Calculated properties

LAK with a full core hole on r²SCAN geometries gives an O atom (neighbours Ga at 1.85 Å (which has 4 O), Ga at 1.88 Å (4 O), Zn at 1.94 Å (4 O)) in amorphous gallium zinc oxide with an atomic Ga:Zn ratio of 1:1 (defect-free, melt-quenched sample 1, broadened by 1 eV, energy scale aligned to the experimental peak of ZnO) (remark: not checked against measurements; a learned potential made the glass) a peak cross-section of the O K-edge absorption (1st of 2 peaks) of 0.87 Mb and a peak cross-section of the O K-edge absorption (2nd of 2 peaks) of 1.08 Mb.
LAK with a full core hole on r²SCAN geometries predicts that an O atom (neighbours Ga at 1.86 Å (which has 4 O), Ga at 1.89 Å (4 O), Ga at 1.95 Å (5 O)) in amorphous indium gallium oxide with an atomic In:Ga ratio of 1:5 (defect-free, melt-quenched sample 7, broadened by 1 eV, energy scale aligned to the experimental peak of ZnO) (remark: not checked against measurements; a learned potential made the glass) has a peak cross-section of the O K-edge absorption (1st of 3 peaks) of 1.40 Mb, a peak cross-section of the O K-edge absorption (2nd of 3 peaks) of 1.08 Mb and a peak cross-section of the O K-edge absorption (3rd of 3 peaks) of 0.62 Mb.
r²SCAN with half a core hole gives an O atom (neighbours Zn at 2.02 Å (which has 4 O), Zn at 2.03 Å (4 O), In at 2.20 Å (5 O), In at 2.24 Å (6 O)) in amorphous indium zinc oxide with an atomic In:Zn ratio of 1:3 (defect-free, melt-quenched sample 6, broadened by 1 eV, energy scale aligned to the experimental peak of ZnO) (remark: not checked against measurements; a learned potential made the glass) a peak cross-section of the O K-edge absorption (1st of 4 peaks) of 0.94 Mb, a peak cross-section of the O K-edge absorption (2nd of 4 peaks) of 0.96 Mb, a peak cross-section of the O K-edge absorption (3rd of 4 peaks) of 0.83 Mb and a peak cross-section of the O K-edge absorption (4th of 4 peaks) of 0.49 Mb.
LAK with a full core hole on r²SCAN geometries predicts that an O atom (neighbours Zn at 1.98 Å (which has 4 O), Zn at 2.04 Å (4 O), Zn at 2.06 Å (4 O), In at 2.17 Å (6 O)) in amorphous indium zinc oxide with an atomic In:Zn ratio of 1:2 (defect-free, melt-quenched sample 7, broadened by 1 eV, energy scale aligned to the experimental peak of ZnO) (remark: not checked against measurements; a learned potential made the glass) has a peak cross-section of the O K-edge absorption (1st of 3 peaks) of 0.91 Mb, a peak cross-section of the O K-edge absorption (2nd of 3 peaks) of 1.01 Mb and a peak cross-section of the O K-edge absorption (3rd of 3 peaks) of 0.43 Mb.
r²SCAN with a full core hole gives an O atom (neighbours Zn at 1.84 Å (which has 4 O), Zn at 1.98 Å (4 O), Zn at 1.99 Å (4 O), Zn at 2.09 Å (4 O)) in amorphous gallium zinc oxide with an atomic Ga:Zn ratio of 1:5 (defect-free, melt-quenched sample 5, broadened by 1 eV, energy scale aligned to the experimental peak of ZnO) (remark: not checked against measurements; a learned potential made the glass) a peak cross-section of the O K-edge absorption (1st of 3 peaks) of 1.11 Mb, a peak cross-section of the O K-edge absorption (2nd of 3 peaks) of 0.63 Mb and a peak cross-section of the O K-edge absorption (3rd of 3 peaks) of 0.44 Mb.
r²SCAN with a full core hole gives an O atom (neighbours Zn at 1.99 Å (which has 4 O), In at 2.03 Å (5 O), In at 2.09 Å (6 O), In at 2.23 Å (6 O)) in amorphous indium zinc oxide with an atomic In:Zn ratio of 2:1 (defect-free, melt-quenched sample 6, broadened by 1 eV, energy scale aligned to the experimental peak of ZnO) (remark: not checked against measurements; a learned potential made the glass) a peak cross-section of the O K-edge absorption (1st of 3 peaks) of 0.87 Mb, a peak cross-section of the O K-edge absorption (2nd of 3 peaks) of 0.94 Mb and a peak cross-section of the O K-edge absorption (3rd of 3 peaks) of 0.72 Mb.
r²SCAN with half a core hole predicts that an O atom (neighbours Zn at 1.98 Å (which has 4 O), Zn at 2.00 Å (4 O), In at 2.15 Å (5 O), In at 2.25 Å (6 O); 2.56 Å from the defect) at an O vacancy (charge 0; the missing O was bonded to 1 In and 2 Zn; nearest metals Zn at 1.6 Å, Zn at 1.6 Å, In at 2.1 Å, Zn at 2.8 Å and In at 3.0 Å) in amorphous oxide with a metal composition of In:Ga:Zn = 1:1:2 (1 eV smearing, energy calibration from the experimental ZnO peak position) (remark: not checked against measurements; a learned potential made the glass) has a peak cross-section of the O K-edge absorption (1st of 2 peaks) of 0.78 Mb and a peak cross-section of the O K-edge absorption (2nd of 2 peaks) of 1.04 Mb.
LAK with a full core hole on r²SCAN geometries predicts that an O atom (of a hydroxyl; neighbours Ga at 1.94 Å (which has 5 O), In at 2.09 Å (5 O); H at 0.987 Å; 0.99 Å from the defect) at interstitial H (charge +1; as a hydroxyl; nearest metals Ga at 2.4 Å, Ga at 2.6 Å, In at 2.6 Å, Ga at 2.8 Å and Ga at 2.9 Å) in amorphous In-Ga-Zn oxide (In:Ga:Zn = 1:4:1) (1 eV broadening, energy scale calibrated to ZnO's measured peak) (remark: not checked against measurements; a learned potential made the glass; includes a lasting rearrangement of the glass) has a peak cross-section of the O K-edge absorption (1st of 4 peaks) of 0.59 Mb, a peak cross-section of the O K-edge absorption (2nd of 4 peaks) of 0.83 Mb, a peak cross-section of the O K-edge absorption (3rd of 4 peaks) of 1.26 Mb and a peak cross-section of the O K-edge absorption (4th of 4 peaks) of 1.04 Mb.
LAK with a full core hole on r²SCAN geometries predicts that an O atom (of a hydroxyl; neighbours In at 2.08 Å (which has 6 O), In at 2.13 Å (6 O), Zn at 2.15 Å (5 O); H at 1.005 Å; 1.01 Å from the defect) at interstitial H (charge +1; as a hydroxyl; nearest metals In at 2.5 Å, Ga at 2.5 Å, In at 2.6 Å, In at 2.7 Å and Zn at 2.8 Å) in amorphous oxide with a metal composition of In:Ga:Zn = 3:1:2 (1 eV smearing, energy calibration from the experimental ZnO peak position) (remark: not checked against measurements; a learned potential made the glass) has a peak cross-section of the O K-edge absorption (1st of 3 peaks) of 0.59 Mb, a peak cross-section of the O K-edge absorption (2nd of 3 peaks) of 1.47 Mb and a peak cross-section of the O K-edge absorption (3rd of 3 peaks) of 0.80 Mb.
r²SCAN with a full core hole gives an O atom (neighbours Ga at 1.80 Å (which has 4 O), Zn at 1.91 Å (4 O), Zn at 1.92 Å (4 O)) in amorphous oxide with a metal composition of In:Ga:Zn = 1:3:6 (defect-free, melt-quenched sample 6, broadened by 1 eV, energy scale aligned to the experimental peak of ZnO) (remark: not checked against measurements; a learned potential made the glass) a peak cross-section of the O K-edge absorption (1st of 4 peaks) of 1.14 Mb, a peak cross-section of the O K-edge absorption (2nd of 4 peaks) of 0.97 Mb, a peak cross-section of the O K-edge absorption (3rd of 4 peaks) of 0.56 Mb and a peak cross-section of the O K-edge absorption (4th of 4 peaks) of 0.52 Mb.
r²SCAN with a full core hole gives an O atom (neighbours Ga at 1.91 Å (which has 5 O), In at 2.14 Å (5 O), In at 2.16 Å (5 O)) in amorphous indium gallium oxide with an atomic In:Ga ratio of 1:2 (defect-free, melt-quenched sample 5, broadened by 1 eV, energy scale aligned to the experimental peak of ZnO) (remark: not checked against measurements; a learned potential made the glass) a peak cross-section of the O K-edge absorption (1st of 2 peaks) of 0.97 Mb and a peak cross-section of the O K-edge absorption (2nd of 2 peaks) of 0.90 Mb.
r²SCAN with half a core hole predicts that an O atom (neighbours Ga at 1.85 Å (which has 4 O), Zn at 1.90 Å (4 O), Zn at 2.07 Å (5 O)) in amorphous InGaZnO4 quenched at 3 K/ps (defect-free, melt-quenched sample 5, broadened by 1 eV, energy scale aligned to the experimental peak of ZnO) (remark: not checked against measurements; a learned potential made the glass) has a peak cross-section of the O K-edge absorption (1st of 3 peaks) of 1.64 Mb, a peak cross-section of the O K-edge absorption (2nd of 3 peaks) of 0.69 Mb and a peak cross-section of the O K-edge absorption (3rd of 3 peaks) of 0.52 Mb.
r²SCAN with half a core hole predicts that an O atom (neighbours Ga at 1.84 Å (which has 4 O), Zn at 2.02 Å (4 O), In at 2.04 Å (5 O)) in amorphous In-Ga-Zn oxide (In:Ga:Zn = 2:3:1) (defect-free, quenched sample 1, 1 eV broadening, energy scale calibrated to ZnO's measured peak) (remark: not checked against measurements; a learned potential made the glass) has a peak cross-section of the O K-edge absorption (1st of 3 peaks) of 1.07 Mb, a peak cross-section of the O K-edge absorption (2nd of 3 peaks) of 0.68 Mb and a peak cross-section of the O K-edge absorption (3rd of 3 peaks) of 0.63 Mb.
LAK with a full core hole on r²SCAN geometries gives an O atom (neighbours Ga at 1.82 Å (which has 4 O), Ga at 1.83 Å (4 O), Ga at 2.18 Å (5 O); 2.43 Å from the defect) at an O vacancy (charge +2; the missing O was bonded to 3 Ga; nearest metals Ga at 1.9 Å, Ga at 2.1 Å, Ga at 2.4 Å, Ga at 3.5 Å and Ga at 3.5 Å) in non-crystalline Ga2O3 (1 eV smearing, energy calibration from the experimental ZnO peak position) (remark: not checked against measurements; a learned potential made the glass) a peak cross-section of the O K-edge absorption (1st of 3 peaks) of 1.13 Mb, a peak cross-section of the O K-edge absorption (2nd of 3 peaks) of 0.77 Mb and a peak cross-section of the O K-edge absorption (3rd of 3 peaks) of 0.52 Mb.
LAK with a full core hole on r²SCAN geometries predicts that an O atom (neighbours Zn at 1.93 Å (which has 4 O), Zn at 2.04 Å (4 O), In at 2.21 Å (5 O), In at 2.47 Å (6 O); 2.46 Å from the defect) at an O vacancy (charge 0; the missing O was bonded to 2 In and 2 Zn; nearest metals Zn at 1.7 Å, In at 1.8 Å, In at 2.1 Å, Zn at 2.3 Å and Zn at 3.0 Å) in amorphous In-Zn oxide (In:Zn = 1:1) (1 eV broadening, energy scale calibrated to ZnO's measured peak) (remark: not checked against measurements; a learned potential made the glass) has a peak cross-section of the O K-edge absorption (1st of 2 peaks) of 1.09 Mb and a peak cross-section of the O K-edge absorption (2nd of 2 peaks) of 0.57 Mb.
LAK with a full core hole on r²SCAN geometries gives an O atom (neighbours Ga at 1.80 Å (which has 4 O), Zn at 1.92 Å (4 O), Ga at 1.93 Å (5 O)) in amorphous gallium zinc oxide with an atomic Ga:Zn ratio of 5:1 (defect-free, melt-quenched sample 6, broadened by 1 eV, energy scale aligned to the experimental peak of ZnO) (remark: not checked against measurements; a learned potential made the glass) a peak cross-section of the O K-edge absorption (1st of 3 peaks) of 1.01 Mb, a peak cross-section of the O K-edge absorption (2nd of 3 peaks) of 0.94 Mb and a peak cross-section of the O K-edge absorption (3rd of 3 peaks) of 0.52 Mb.
r²SCAN with a full core hole predicts that an O atom (neighbours Ga at 1.88 Å (which has 4 O), Ga at 1.88 Å (4 O), Zn at 1.95 Å (4 O)) in amorphous Ga-Zn oxide (Ga:Zn = 1:2) (defect-free, quenched sample 5, 1 eV broadening, energy scale calibrated to ZnO's measured peak) (remark: not checked against measurements; a learned potential made the glass) has a peak cross-section of the O K-edge absorption (1st of 4 peaks) of 1.40 Mb, a peak cross-section of the O K-edge absorption (2nd of 4 peaks) of 0.70 Mb, a peak cross-section of the O K-edge absorption (3rd of 4 peaks) of 0.69 Mb and a peak cross-section of the O K-edge absorption (4th of 4 peaks) of 0.55 Mb.
LAK with a full core hole on r²SCAN geometries gives an O atom (neighbours Ga at 1.93 Å (which has 6 O), Ga at 2.02 Å (5 O), In at 2.22 Å (6 O), In at 2.23 Å (6 O); 3.0 Å from the defect) at an O vacancy (charge +2; the missing O was bonded to 2 In and 1 Ga; nearest metals Ga at 2.0 Å, In at 2.2 Å, In at 2.6 Å, In at 3.0 Å and Ga at 3.4 Å) in amorphous indium gallium oxide with an atomic In:Ga ratio of 2:1 (1 eV smearing, energy calibration from the experimental ZnO peak position) (remark: not checked against measurements; a learned potential made the glass) a peak cross-section of the O K-edge absorption (1st of 3 peaks) of 0.73 Mb, a peak cross-section of the O K-edge absorption (2nd of 3 peaks) of 0.75 Mb and a peak cross-section of the O K-edge absorption (3rd of 3 peaks) of 1.08 Mb.
r²SCAN with half a core hole predicts that an O atom (neighbours Ga at 1.81 Å (which has 4 O), Ga at 1.85 Å (4 O), Zn at 1.98 Å (4 O)) in amorphous oxide with a metal composition of In:Ga:Zn = 1:2:1 (defect-free cell from quench 5, reconstructed into a lower-energy geometry, 1 eV spectral smearing, energy scale anchored to the experimental peak of ZnO) (remark: not checked against measurements; a learned potential made the glass) has a peak cross-section of the O K-edge absorption (1st of 4 peaks) of 1.17 Mb, a peak cross-section of the O K-edge absorption (2nd of 4 peaks) of 1.17 Mb, a peak cross-section of the O K-edge absorption (3rd of 4 peaks) of 0.74 Mb and a peak cross-section of the O K-edge absorption (4th of 4 peaks) of 0.55 Mb.
r²SCAN with half a core hole predicts that an O atom (neighbours Ga at 1.88 Å (which has 5 O), Ga at 1.92 Å (5 O), Ga at 1.93 Å (5 O), In at 2.39 Å (6 O)) in amorphous oxide with a metal composition of In:Ga:Zn = 1:3:2 (defect-free, melt-quenched sample 8, broadened by 1 eV, energy scale aligned to the experimental peak of ZnO) (remark: not checked against measurements; a learned potential made the glass) has a peak cross-section of the O K-edge absorption (1st of 3 peaks) of 1.17 Mb, a peak cross-section of the O K-edge absorption (2nd of 3 peaks) of 0.71 Mb and a peak cross-section of the O K-edge absorption (3rd of 3 peaks) of 1.09 Mb.
LAK with a full core hole on r²SCAN geometries gives an O atom (neighbours Zn at 1.93 Å (which has 4 O), Zn at 1.95 Å (5 O), In at 2.05 Å (5 O)) in amorphous oxide with a metal composition of In:Ga:Zn = 2:1:3 (defect-free, melt-quenched sample 4, broadened by 1 eV, energy scale aligned to the experimental peak of ZnO) (remark: not checked against measurements; a learned potential made the glass) a peak cross-section of the O K-edge absorption (1st of 2 peaks) of 1.00 Mb and a peak cross-section of the O K-edge absorption (2nd of 2 peaks) of 0.90 Mb.
r²SCAN with half a core hole predicts that an O atom (of a hydroxyl; neighbours Zn at 2.14 Å (which has 5 O), In at 2.18 Å (5 O), In at 2.36 Å (6 O), In at 2.50 Å (6 O); H at 0.978 Å; 0.98 Å from the defect) at interstitial H (charge +1; as a hydroxyl; nearest metals In at 2.3 Å, In at 2.5 Å, In at 2.6 Å, Zn at 2.7 Å and In at 2.8 Å) in amorphous oxide with a metal composition of In:Ga:Zn = 3:2:1 (1 eV smearing, energy calibration from the experimental ZnO peak position) (remark: not checked against measurements; a learned potential made the glass) has a peak cross-section of the O K-edge absorption (1st of 3 peaks) of 0.53 Mb, a peak cross-section of the O K-edge absorption (2nd of 3 peaks) of 1.26 Mb and a peak cross-section of the O K-edge absorption (3rd of 3 peaks) of 1.29 Mb.
r²SCAN with half a core hole gives an O atom (neighbours Ga at 1.85 Å (which has 4 O), Ga at 1.88 Å (4 O), Ga at 1.95 Å (4 O)) in amorphous indium gallium oxide with an atomic In:Ga ratio of 1:1 (defect-free, melt-quenched sample 7, broadened by 1 eV, energy scale aligned to the experimental peak of ZnO) (remark: not checked against measurements; a learned potential made the glass) a peak cross-section of the O K-edge absorption (1st of 2 peaks) of 1.46 Mb and a peak cross-section of the O K-edge absorption (2nd of 2 peaks) of 0.97 Mb.
r²SCAN with half a core hole predicts that the mean spectrum of 8 random O atoms in amorphous indium zinc oxide with an atomic In:Zn ratio of 5:1 (defect-free, melt-quenched sample 4, broadened by 1 eV, energy scale aligned to the experimental peak of ZnO) (remark: not checked against measurements; a learned potential made the glass) has a peak cross-section of the O K-edge absorption (1st of 2 peaks) of 1.06 Mb and a peak cross-section of the O K-edge absorption (2nd of 2 peaks) of 0.87 Mb.